DFT results

When Mg at the (10-11)[1-210] symmetric tilt grain boundary in hcp Ru (1.52 solute atoms per nm²) is calculated with RPBE (remark: the same calculation in r2SCAN missed its lab check), the impurity segregation energy at its preferred segregation site, relative to its preferred site in bulk ruthenium (negative if bound) is -0.30 eV.